{"formula": "(101)-oriented alpha-cristobalite SiO2 with a silanol number of 4.9 OH/nm2 (all single silanols)", "case": "reaction Ge-O-H* + TiCl4 → Ge-O-TiCl3* + HCl (next cycle's ligand exchange; following O-H* + GeCl4 → O-GeCl3* + HCl and then O-GeCl3* + H2O → O-GeCl2(OH)* + HCl and then O-GeCl2(OH)* + H2O → O-GeCl(OH)2* + HCl and then O-GeCl(OH)2* + H2O → O-Ge(OH)3* + HCl; the grafted Ge is bonded to one O of the surface), computational cell spanning 1.63 nm^2", "xc": "transition-state theory on HSE06-D3(BJ)//r2SCAN+rVV10", "remark": "r2SCAN+rVV10 missed its lab check on barriers", "log10 of the rate constant of crossing the barrier in s⁻¹ (from the adsorbed state, 300 °C)": 7.5, "log10 of the rate constant of crossing the barrier in s⁻¹ (from the adsorbed state, 400 °C)": 8.4}